According to PBE+D3(BJ), P_Se in ZrSnS2Se2 [P2/m] (1 in 8) has a substitution energy of 1.7 eV.